Within PW91, Ba2ZrPbO6 (space group P4/mmm) is found to have a m<sub>e</sub>* of 0.19 m_0.
Measurements on SiO2 (amorphous) find an electron mass of 0.5 m_e (film, tunnelling effective mass, thermally grown thin oxide, Fowler-Nordheim tunnelling). SiO2 (space group P6222) (-0.75% biaxial strain in the (10-10) plane) was studied in GGA-PBE, where its m<sub>e</sub>* equals 0.53 m_0.